Calculated properties

| Crystal | Case | Functional | Remark | Splitting between the two highest valence bands at K [meV] | Change in average atomic-site electrostatic potential from the bottom layer to the top layer [mV] |
|---|---|---|---|---|---|
| a bilayer of WSSe (Se-W-S from the bottom) on WSSe (S-W-Se from the bottom) in AbA BcB stacking | at -4% biaxial strain, sites lettered from the bottom, anions in capitals | rev-vdW-DF2 with spin-orbit coupling | not checked against measurements | 35 | -19.5 |